Calculated properties

1. Mg3RhAg2 (space group P4/mmm): MS-PBEl density of states N(E) averaged over approximately EF ± 0.2 eV 0.293 states/eV per atom
2. K1 Li1 Mg1 Se2 (space group I-4m2, #119): HSE06 hybrid DFT computed VBM–CBM gap 3.4 eV